[HSE06 ΔSCF on r2SCAN+rVV10 geometries] HfO2(001) (monoclinic, clean surface), C atom (bonded to 3 H and Si; one of 3 alike) of intact adsorbed SiMe3(NMe2), θ = 0.95 nm⁻² (remark: its lab check passed, but had no case like this; the surface is metastable, as it has a lower form; a bond of the surface opens): C 1s core-level binding energy (CLBE, from the surface's pre-adsorption vacuum level, aligned to one measured peak) = 289.73 eV